DFT results

compound  space group  functional  abs(Ev↑ − Ev↓) [eV]
calcium indate  Pnma  a calculation of effective masses (r2SCAN on HSE06's structure, without spin-orbit coupling)  0.00
ZnMgS2  P-4m2  a calculation of effective masses (r2SCAN on HSE06's structure, without spin-orbit coupling)  0.00
yttrium(III) selenide  Fddd  a calculation of effective masses (r2SCAN on HSE06's structure, without spin-orbit coupling)  0.00